Q: What does RPBE on rescaled r2SCAN geometries give for an unsupported 1.24-nm-thick nanosheet with (100) faces, made of cobalt disilicide (CoSi2) in Fm-3m (9-atomic-layer slab, Si termination on both surfaces, ordered F overlayer adsorbed on the upper one at a coverage of 7.1 atoms/nm²)?
A: The DOS at EF per conductor atom is 0.439 states/(eV atom).

Task: estimate the PBEsol ΔSCF on r2SCAN+rVV10 geometries result for a C atom (in C6H10; bonded to 3 H and C; one of 2 alike) of reacted 3-hexyne (turned into C6H10Cl (with Cl from the slab, on Si)) on Si(100)-(2×1) with the dangling bond of every dimer atom saturated by one Cl (adsorption density 0.85 nm⁻²) (remark: other products may be lower).
Answer: C 1s XPS binding energy referred to the vacuum level of the surface before adsorption and calibrated to a single measured peak 289.83 eV

Task: estimate the r²SCAN result for an Rh atom inserted into amorphous TiB2 (starting positions at the largest voids, after relaxation, mean over sites) (remark: a learned potential made the glass).
Answer: QTAIM charge of Rh at the saddle point of the hop with the smallest migration barrier -0.51 e, V_Bader(Rh) at the lowest-barrier saddle point 16.6 Å³, on-site magnetic moment of rhodium at the saddle point of the lowest-activation-energy hop 0.0 Bohr magnetons and nearest-neighbor distance of Rh at the saddle point of the lowest-barrier hop 2.05 Å

Q: What does PBE0-D3(BJ) on r2SCAN+rVV10 geometries give for one He atom in a-InGaZnO4 (remark: not checked against measurements; a learned potential made the glass; in some cells the energy may include a settling of the glass)?
A: The activation energy for permeation, from the gas phase to the top of the easiest path through the glass (median of 5 cells) is 1.49 eV and the diffusion energy barrier ΔE_diff (top of the easiest pathway through the glass, with the lowest-energy site as zero), median value for 5 cells is 1.18 eV.

Q: What does r2SCAN-D4/SMD//B3LYP-D4 give for the reaction of HF with GaCl2(H2O)–NH2 (model compound for GaN) that cleaves the Ga–N linkage in aqueous solution (explicit solvation by 3 further H2O, 1 mol dm⁻³ etchant, mechanism in which the metal first coordinates the new ligand) (remark: this method missed its lab check; the metal has fewer neighbors than in many solids, so may react far more easily than its film; the metal may hold too few waters; ωB97M-V's barriers on metals are below measured ones)?
A: The overall free-energy barrier ΔG‡ (25 °C, largest climb from the reactants or any earlier minimum) is 41.2 kJ/mol and the log10 of the Eyring rate constant per bond (s⁻¹) at 25 °C and 1 M etchant is 5.6.

Task: estimate the r²SCAN result for vacancy-assisted Mo migration in Ti2AlN in P6_3/mmc (Al-site substitutional–vacancy pair, vacancy also on the Al site) (remark: not checked against measurements).
Answer: impurity–vacancy binding energy (positive if attractive) 0.05 eV

Task: estimate the LDA result for wz-AlN with a cation-site Sc concentration of 41.7% ((0001)-oriented film at +1% biaxial strain, single Al28Sc20N48 special quasirandom structure, lowest unconstrained polarization-switching path found for 48 formula units) (remark: not checked against measurements).
Answer: polarisation switching barrier 32.6 meV per formula unit

Q: What does HSE give for interstitial Ni in 2H-MoS2 in P63/mmc?
A: The nearest-neighbour distance dNN of Ni (neighbour: S), charge +1 is 2.15 Å.

Task: estimate the r²SCAN result for Th at the Σ3 (112)[1-10] symmetric tilt grain boundary in fcc Ir (one solute atom per 0.72 nm²) (remark: not checked against measurements).
Answer: ΔE_seg,FS from substitutional bulk Ir, minimum-energy site on either fracture surface, negative if bound -4.97 eV

Q: What does r2SCAN + a Boltzmann size-effect model give for Li2RhGa in F-43m ((111) top surface, current along [10-1], single crystal with fully diffuse surfaces) (remark: not checked against measurements; its bulk resistivity comes from a calculation that missed its lab check)?
A: The resistivity at 295 K for a film thickness of 5 nm is 16.1 μΩ-cm, the resistivity at 295 K for a film thickness of 10 nm is 12.2 μΩ-cm and the resistivity at 295 K for a film thickness of 20 nm is 10.1 μΩ-cm.

Q: What does transition-state theory on r2SCAN+rVV10 (no better than guessing on published processes) give for the initial uptake of tetrakis(ethylmethylamido)hafnium with no inhibitor on bare W(110) versus amorphous Si3N4 with 4.3 NH2 and 4.3 NH per nm² (precursor at 10 Pa) (remark: this method missed its lab check on sticking probabilities; first steps on ideal surfaces, not a film's selectivity; one patch of a glass that a learned potential made; the slab has a lower form; this approach missed its lab check on selectivity; uptake on W(110) may be too high)?
A: The log10[uptake rate on W(110) / uptake rate on Si3N4] at 150 °C is 0.3, the log10[uptake rate on W(110) / uptake rate on Si3N4] at 250 °C is 1.7 and the log10[uptake rate on W(110) / uptake rate on Si3N4] at 350 °C is 2.8.

Task: estimate the GGA-PBEsol result for the band of the antisymmetric C-H stretch of CH3 bonded to N (the higher in wavenumber of 2 such; 4 modes per cell) at the reacting site after the step Hf(NEtMe)4 → Hf(NEtMe)3* + NEtMe* on bare β-Si3N4(0001) (1.5 nm² cell) (remark: not checked against measurements; the product may have lower forms).
Answer: infrared intensity I⊥ (per cell, field perpendicular to the surface plane) 3.8 km/mol

Task: estimate the rev-vdW-DF2 result for Zn(C2H5) adsorbed on W(110).
Answer: net QTAIM charge on the adsorbate -0.01 e, ΔWF on adsorption, 1.14 nm² per adsorbate -0.10 eV and maximum harmonic vibrational wavenumber of the adsorbate 2995 cm^-1

Task: estimate the ωB97M-V/SMD//B3LYP-D4 result for the fourth transition state in the aqueous cleavage of the Ge-Ge bond of Ge(SiH3)2(OH)-GeH3 (a cluster model of SiGe) by water (3 further explicit waters, in pure water, associative path; at this point: H transfer).
Answer: intrinsic atomic orbital (IAO) charge on the Ge center 0.80 e and intrinsic atomic orbital (IAO) charge of the departing germanium -0.20 e

Task: estimate the ωB97M-V//ωB97X-D3(BJ) result for the gas-phase dissociation CF2=CFCH=CH2⁻ → CH2CCFCF2⁻ + H (parent molecule: 1,1,2-trifluoro-1,3-butadiene) (remark: not checked against measurements).
Answer: energy change on dissociation at 0 K 3.03 eV

Q: What does r2SCAN+rVV10 give for a slab model of the monoclinic ZrO2 (111) surface (P21/c, free-standing, 5 cation layers) (4 × (O → NH) per face per cell, cell area 49 Å²) (remark: not checked against measurements)?
A: The layer-averaged bond length for cation layer 1 (layer 1 outermost, both faces averaged) is 2.155 Å, the layer-averaged bond length for cation layer 2 (layer 1 outermost, both faces averaged) is 2.145 Å and the layer-averaged bond length for cation layer 3 (layer 1 outermost, both faces averaged) is 2.141 Å.

Q: What does r2SCAN+rVV10 give for P42/nmc tetragonal ZrO2:(La,F), La on 6.25% of cation sites, F on 3.12% of anion sites (no applied stress, one SQS realization with cell contents Zr30La2O62F2) (remark: this method missed its lab check)?
A: The mean static k value at fixed strain is 47.7, the lowest principal low-frequency permittivity at constant strain, electronic plus ionic is 20.1, the intermediate principal low-frequency dielectric constant at constant strain, ionic plus electronic is 58.3 and the largest principal static relative permittivity ε^S is 64.8.

Task: estimate the r2SCAN ΔSCF on r2SCAN+rVV10 geometries result for a Cl atom (bonded to 3 Ru of the surface) of reacted HCl (split into Cl (on Ru) and H (on Ru)) on Ru(0001) with one hcp-bound O atom per four top-layer Ru atoms (2×2 periodicity) (adsorption density 0.99 nm⁻²) (remark: other products may be lower).
Answer: Cl 2p3/2 BE (vs. EF, one-point calibration to experiment) 198.50 eV

Task: estimate the RPBE//r2SCAN+rVV10 result for the etch step (*C)3SiH + I(g) → (*C)3Si• + HI(g) (I• taking H) on H-terminated 4H-SiC(0001) (one H per surface Si atom) (in-plane cell area of 0.98 nm²) (remark: r2SCAN+rVV10 missed its lab check on barriers; no saddle was found; on the hexagonally stacked one of this polytype's two terraces; semilocal DFT tends to lower or remove radicals' barriers).
Answer: energy barrier from the adsorbed reactants to the transition state 0.49 eV

Task: estimate the r2SCAN+rVV10 on rev-vdW-DF2 geometries result for an ordered monolayer of the amine C6H7N (R-NH2 → RNH2*, R = phenyl) on clean (0001) facet of α-phase Al2O3 (molecular coverage 2.56 nm⁻², 1 per periodic cell) (remark: this kind of calculation missed its lab check; such changes were mostly too negative).
Answer: work function shift relative to the uncoated surface, from the vacuum potential step in the absence of band bending -1.21 eV

Task: estimate the r²SCAN result for an N dangling bond (backed by two Si) near the interface of Si3N4 on the polar faces of Al0.25Ga0.75N (3.3 Å into the amorphous Si3N4 from interface 1, the metal face, (0001), of Al0.25Ga0.75N against Si3N4, Fermi level at the VBM of Al0.25Ga0.75N, against H2 molecules) (remark: one site in one model; the defect moves or rebonds away from this site; not checked against measurements).
Answer: formation energy in charge state -1, referenced to the H-passivated site 2.82 eV

Task: estimate the transition-state theory on rev-vdW-DF2//r2SCAN+rVV10 result for the reaction O-H* + Hf(MeCp)2Me(OMe) → O-Hf(MeCp)2Me* + MeOH (Hf(MeCp)2Me(OMe) = methoxo(methyl)bis(methylcyclopentadienyl)hafnium) at a full inhibitor layer of bis(dimethylamino)dimethylsilane (bound by SiMe2(NMe2)2 + H* → SiC4H12N* + C2H7N; 2.1 per nm²) on amorphous SiO2 with 4.1 OH/nm² (in-plane cell area 1.45 nm², pressure of the gas 10 Pa) (remark: not checked against measurements; one patch of a glass that a learned potential made; the slab has a lower form; with estimated vibrations).
Answer: base-10 logarithm of the unimolecular rate constant from the adsorbed state in s⁻¹ at 250 °C -7.3

Q: What does r2SCAN-D4//PBE0-D3(BJ) give for the gas-phase reaction TiCl3(NEtMe) → TiCl3(NHMe) + C2H4 (remark: not checked against measurements)?
A: The 298 K reaction enthalpy is 96.7 kJ/mol.

Task: estimate the transition-state theory on optB88-vdW//r2SCAN+rVV10 result for the reaction Hf(NMe2)4 → HfC8H24N4(H)* (in which the surface's O-H bond parts, with what it took from the surface in brackets; Hf(NMe2)4 = tetrakis(dimethylamido)hafnium) at a full inhibitor layer of benzenethiol (bound by PhSH + OH* → C6H5S* + H2O; 4.2 per nm²), less one molecule per cell, on amorphous HfO2 with 6.7 OH/nm² (in-plane cell area 1.19 nm², pressure of the gas 10 Pa) (remark: not checked against measurements; an unconfirmed saddle; one patch of a glass that a learned potential made; the product can fall back, so it assumes a further step that takes 1 s; with estimated vibrations).
Answer: log10(net TOF / s⁻¹) at 150 °C, without competing reactions -0.3, log10(net TOF / s⁻¹) at 250 °C, without competing reactions -4.2 and log10(net TOF / s⁻¹) at 350 °C, without competing reactions -6.9

Task: estimate the optB88-vdW//rev-vdW-DF2 result for atomic Si adsorbed on Si-terminated tetragonal MoSi2(112) precovered with 14.5 O per nm² (A = 1.24 nm²) (remark: the same calculation in rev-vdW-DF2 missed its lab check on clean surfaces; the surface itself rearranges; the layer rearranges into a higher form than its reference, and a lower one may exist; the layer has a lower arrangement that the search missed; may include a further rebuilding of the surface).
Answer: formation energy relative to SiH4(g) and H2(g) 1.90 eV and coverage-induced change in adsorption energy from the clean surface (positive if weaker) 1.92 eV

Q: What does HSE give for N-doped amorphous Ga-Zn-O (one N_O, Ga:Zn = 2:1) (O site originally coordinated by three Ga at 1.89, 1.93 and 1.96 Å, Fermi level at the CBM, relative to ½N2 and ½O2) (remark: a learned potential made the glass; not checked against measurements, and a related check on crystals missed; a single hole may be bound too weakly; one site in one model)?
A: The E_form, charge state 0 is 4.67 eV.

Task: estimate the transition-state theory on rev-vdW-DF2//r2SCAN+rVV10 result for (2,4-dimethylpentadienyl)(ethylcyclopentadienyl)ruthenium adsorbed on a full inhibitor layer of trimethoxy(propyl)silane (bound by Si(nPr)(OMe)3 → SiC5H13O2* + CH3O*; 1.7 per nm²) on clean TiN(100) (in-plane cell area 1.78 nm², pressure of the gas 10 Pa) (remark: not checked against measurements; its electronic state is in doubt; with estimated vibrations).
Answer: log10(θ) at adsorption-desorption equilibrium for the intact molecule, 250 °C, reactions ignored -10.5

Task: estimate the r2SCAN-D4/SMD//B3LYP-D4 with no outer waters and a literature proton hydration energy result for the aqueous-phase deprotonation reaction [Mn(C3H4N2)(H2O)5]²⁺ → [Mn(C3H4N2)(OH)(H2O)4]⁺ + H⁺ (ligand, in any protonation state: pyrazole) (remark: the same calculation in ωB97M-V/SMD missed its lab check; the method's mean absolute error on like measurements is 4.0 log units).
Answer: pKa (25 °C) 9.7

Task: estimate the HSE result for a Br substitutional on Ge in zinc-blende GeSi (remark: a lower state may be missing; not converged with the cell's size; a charge may not be stable).
Answer: (0/-) acceptor level above the valence band 1.07 eV and (0/-) acceptor level below the conduction band 0.02 eV

Q: What does HSE give for interstitial hydrogen close to the interface between pseudomorphic Al0.5Ga0.5N and GaN(0001) (2.4 Å into the Al0.5Ga0.5N from interface 1, the Ga face, (0001), of GaN against Al0.5Ga0.5N, bonded to 1 N at charge +1, bonded to 2 Al + 1 Ga at charge -1) (remark: one site in one model; one charge is only metastable; its depth differs with its charge; this method missed its lab check; includes rebonding)?
A: The ET,vert(0→+1) − EV(GaN) is 0.09 eV, the E_rel (q: 0 → +1, after the vertical transition) is 3.57 eV and the ΔQ (+1/0) is 8.2 amu^½ Å.

Task: estimate the LAK on r2SCAN geometries result for an O atom (bonded to 4 Zn; 2.91 Å from the defect) at interstitial H (charge +1; as a hydroxyl; nearest metals Zn at 2.5 Å, Zn at 2.5 Å, Zn at 2.5 Å, Zn at 2.6 Å and Zn at 2.7 Å) in amorphous indium zinc oxide with an atomic In:Zn ratio of 1:3 (remark: such values missed their lab check; a learned potential made the glass).
Answer: nuclear quadrupole coupling constant C_Q of ¹⁷O -3.07 MHz

Task: estimate the transition-state theory on ωB97M(2)//PBE0-D3(BJ) with Lindemann falloff result for the gas-phase reaction Al(acac)Cl2 → Al(CH3)Cl2 + CH3C(O)CHCO (acac: acetylacetonate) (remark: the same calculation in ωB97M-V missed its lab check on main-group rates; the saddle lies below the separated products; a bond opens before this saddle, over an unknown barrier).
Answer: decadic logarithm of the maximum rate coefficient in s⁻¹ at 300 °C in 100 Pa of N2 -12.3